DFT results

MgPSe<sub>3</sub> (space group R-3), 2D sheet, 2-layer / HSE06+D3 / energy of cleavage 0.2 J/m²
Sb<sub>2</sub>SeTe<sub>2</sub> (space group P-1), 2D sheet, 2-layer / r²SCAN+D3(BJ) / energy of cleavage 0.3 J/m²
RhPoBr (space group C2/m), 2D sheet, 3-layer / PET-MAD-S 1.6+D3(BJ) (machine-learned potential) / energy of cleavage 0.5 J/m²
Hf<sub>3</sub>Se<sub>2</sub> (space group I4/mmm), 2D sheet, 3-layer / optB88-vdW / energy of cleavage 0.5 J/m²
Sb<sub>6</sub>S<sub>4</sub>Te<sub>5</sub> (space group C2/m), 2D sheet, 2-layer / rVV10 / energy of cleavage 0.4 J/m²
MoSSe (space group R3m), sheet, 1 layer / HSE06+D3 / energy of cleavage 0.3 J/m²
InGaSSe (space group P3m1), 2D sheet, 1-layer-thick film / HSE06+D3 / energy of cleavage 0.2 J/m²
WMoSeTe<sub>3</sub> (space group Pmn2<sub>1</sub>), 2D sheet, 2-layer / r²SCAN+rVV10 / energy of cleavage 0.4 J/m²
InRhBr6 (space group C2), sheet, 2 layers / HSE06+D3 / energy of cleavage 0.2 J/m²
ZrPtSSe<sub>3</sub> (space group Pm), 2D sheet, 1-layer-thick film / PET-OMAD-S+D3(BJ) (machine-learned potential) / energy of cleavage 0.8 J/m²
HfZrS<sub>2</sub>Te<sub>2</sub> (space group C2/m), 2D sheet, 3-layer / rVV10 / energy of cleavage 0.4 J/m²
N<sub>2</sub>S<sub>3</sub>Cl<sub>2</sub> (space group P2<sub>1</sub>), 2D sheet, 2-layer / HSE06+D3 / energy of cleavage 0.2 J/m²
PtPd<sub>2</sub>Te<sub>3</sub>Se<sub>3</sub> (space group R3), 2D sheet, 2-layer / rVV10 / energy of cleavage 0.8 J/m²
AuInTe2 (space group Pccm), sheet, 2 layers / r²SCAN+D3(BJ) / energy of cleavage 0.3 J/m²
ScInTe3 (space group Cmc21), sheet, 2 layers / r²SCAN+rVV10 / energy of cleavage 0.3 J/m²
CaC12 (space group P6/mmm), sheet, 3 layers / rev-vdW-DF2 / energy of cleavage 0.5 J/m²
Ni2TeSe3 (space group R-3m), sheet, 1 layer / optPBE-vdW / energy of cleavage 0.4 J/m²
C<sub>3</sub>N<sub>2</sub>H<sub>4</sub>I (space group C2/m), 2D sheet, 1-layer-thick film / HSE06+D3 / energy of cleavage 0.2 J/m²
Sn<sub>2</sub>ZnO<sub>3</sub> (space group Pmmn), 2D sheet, 2-layer / LDA / energy of cleavage 0.3 J/m²
TlCuS (space group P4/nmm), 2D sheet, 2-layer / r²SCAN+rVV10 / energy of cleavage 0.5 J/m²
La<sub>2</sub>GeI<sub>2</sub> (space group R-3m), 2D sheet, 2-layer / rVV10 / energy of cleavage 0.3 J/m²
HfTaTi<sub>2</sub>Se<sub>8</sub> (space group Cm), 2D sheet, 2-layer / r²SCAN+D3(BJ) / energy of cleavage 0.4 J/m²
TaWMoSe<sub>6</sub> (space group Cm), 2D sheet, 1-layer-thick film / r²SCAN+D3(BJ) / energy of cleavage 0.5 J/m²
MoVS4 (space group C2/m), sheet, 1 layer / rev-vdW-DF2 / energy of cleavage 0.4 J/m²
HfS<sub>2</sub>Br<sub>2</sub> (space group C2/m), 2D sheet, 1-layer-thick film / HSE06+D3 / energy of cleavage 0.2 J/m²
TaMoReSe<sub>6</sub> (space group Cm), 2D sheet, 3-layer / PET-OMAD-S+D3(BJ) (machine-learned potential) / energy of cleavage 0.9 J/m²
WSTe (space group Pmma), 2D sheet, 1-layer-thick film / PET-OMAD-S+D3(BJ) (machine-learned potential) / energy of cleavage 0.9 J/m²
HgB2C8N8 (space group P-3m1), sheet, 2 layers / MACE-MPA-0+D3(BJ) (machine-learned potential) / energy of cleavage 0.5 J/m²
ZrS<sub>3</sub> (space group P2<sub>1</sub>/m), 2D sheet, 1-layer-thick film / r²SCAN+D3(BJ)-ATM / energy of cleavage 0.3 J/m²
GeTe (space group R-3m), 2D sheet, 3-layer / rVV10 / energy of cleavage 0.4 J/m²
HfMo<sub>2</sub>O<sub>8</sub> (space group P-3m1), 2D sheet, 2-layer / rev-vdW-DF2 / energy of cleavage 0.4 J/m²
Mo2SSeTe2 (space group Cm), sheet, 2 layers / rVV10 / energy of cleavage 0.5 J/m²